DFT results

| crystal | system | functional | computed electronic band gap [eV] |
|---|---|---|---|
| V5W4Ru | (101) film, about 9 Å thick ({510} on the underlying cubic axes), with Cr for the outermost V | DFT-r2SCAN | 0.00 |